First-principles data

formula & theory & remark & thermochemical threshold Eth(0 K) [eV] \\
\hline
gas-phase dissociative electron attachment e⁻ + GeH(OMe) → GeH⁻ + OCH3 & ωB97M-V//ωB97X-D3(BJ) & not checked against measurements & 2.66 \\